{"formula": "bare Mo(110) versus amorphous SiO2 with 4.1 OH per nm²", "case": "initial uptake of MoCl5 after the inhibitor diethyl disulfide (100 Pa; a layer with a one-molecule gap in each cell wherever it stays), precursor at 10 Pa", "xc": "transition-state theory on rev-vdW-DF2//r2SCAN+rVV10 (no better than guessing on published processes)", "remark": "this method missed its lab check on sticking probabilities; first steps on ideal surfaces, not a film's selectivity; one patch of a glass that a learned potential made; the slab has a lower form; this approach missed its lab check on selectivity; uptake on Mo(110) is rough; uptake on SiO2 may be too low", "base-10 logarithm of the uptake rate on Mo(110) relative to SiO2 at 250 °C": 2.0, "base-10 logarithm of the uptake rate on Mo(110) relative to SiO2 at 400 °C": 2.5, "base-10 logarithm of the uptake rate on Mo(110) relative to SiO2 at 550 °C": 2.8}